First-principles data

| compound | symmetry | system | method | electron affinity [eV] |
|---|---|---|---|---|
| LiAlO2 | P41212 | (001) surface, 4.7 Å film | HSE06@PBE | 2.25 |